Calculated properties

RhIrAl₂ in Fm3̄m by r2SCAN -> electrical resistivity of a square nanowire 8 nm wide at 300 K (r2SCAN) 38.1 μΩ-cm
Ti2Zn2GaAl3 in Cmmm by r2SCAN -> electrical resistivity of a square nanowire 8 nm wide at 300 K (r2SCAN) 23.2 μΩ-cm, electronic contribution to the thermal conductivity at 300 K 96 W/m-K
NaRhH₃ in Pm3̄m by r2SCAN -> electrical resistivity of a square nanowire 8 nm wide at 300 K (r2SCAN) 3.8 μΩ-cm
Ba₃Al₂Si₂ in Immm by r2SCAN -> electrical resistivity of a square nanowire 8 nm wide at 300 K (r2SCAN) 53.2 μΩ-cm
Sr₂PtH₄ in I4/mmm by r2SCAN -> electrical resistivity of a square nanowire 8 nm wide at 300 K (r2SCAN) 72.8 μΩ-cm
BaTlSn in P3m1 by r2SCAN -> electrical resistivity of a square nanowire 8 nm wide at 300 K (r2SCAN) 117.7 μΩ-cm
PbThTe in I4/mmm by r2SCAN -> electrical resistivity of a square nanowire 8 nm wide at 300 K (r2SCAN) 31.5 μΩ-cm
Ni₂InSb in P6̄m2 by r2SCAN -> electrical resistivity of a square nanowire 8 nm wide at 300 K (r2SCAN) 13.1 μΩ-cm
Zr₃As₂S in R3̄m by r2SCAN -> electrical resistivity of a square nanowire 8 nm wide at 300 K (r2SCAN) 66.0 μΩ-cm
Li₂Al₃Sn in P4/mmm by r2SCAN -> electrical resistivity of a square nanowire 8 nm wide at 300 K (r2SCAN) 10.7 μΩ-cm
Li₂LaPd₂ in I4/mmm by r2SCAN -> electrical resistivity of a square nanowire 8 nm wide at 300 K (r2SCAN) 28.9 μΩ-cm
ScZrTcPt in F4̄3m by r2SCAN -> electrical resistivity of a square nanowire 8 nm wide at 300 K (r2SCAN) 38.7 μΩ-cm
TiGePo in P4/nmm by r2SCAN -> electrical resistivity of a square nanowire 8 nm wide at 300 K (r2SCAN) 31.4 μΩ-cm
C15 ZrMo₂ in Fd3̄m by r2SCAN -> electrical resistivity of a square nanowire 8 nm wide at 300 K (r2SCAN) 28.9 μΩ-cm
LiYZn₄ in Cmmm by r2SCAN -> electrical resistivity of a square nanowire 8 nm wide at 300 K (r2SCAN) 30.0 μΩ-cm
Li₂IrAl in F4̄3m by r2SCAN -> electrical resistivity of a square nanowire 8 nm wide at 300 K (r2SCAN) 21.2 μΩ-cm
Zr2CO in R-3m by r2SCAN -> electrical resistivity of a square nanowire 8 nm wide at 300 K (r2SCAN) 23.4 μΩ-cm
ScRh2In in P4/mmm by r2SCAN -> electrical resistivity of a square nanowire 8 nm wide at 300 K (r2SCAN) 24.7 μΩ-cm
La2CCl in R-3m by r2SCAN -> electrical resistivity of a square nanowire 8 nm wide at 300 K (r2SCAN) 49.7 μΩ-cm
Ir₂NbGa in I4/mmm by r2SCAN -> electrical resistivity of a square nanowire 8 nm wide at 300 K (r2SCAN) 26.0 μΩ-cm
NaSr4 in P63/mmc by r2SCAN -> electrical resistivity of a square nanowire 8 nm wide at 300 K (r2SCAN) 52.9 μΩ-cm
HoAl2 in Fd-3m by r2SCAN -> electrical resistivity of a square nanowire 8 nm wide at 300 K (r2SCAN) 55.3 μΩ-cm
Hf₃HgB₄ in R3̄m by r2SCAN -> electrical resistivity of a square nanowire 8 nm wide at 300 K (r2SCAN) 32.6 μΩ-cm
CaRuB₄ in Cmmm by r2SCAN -> electrical resistivity of a square nanowire 8 nm wide at 300 K (r2SCAN) 29.4 μΩ-cm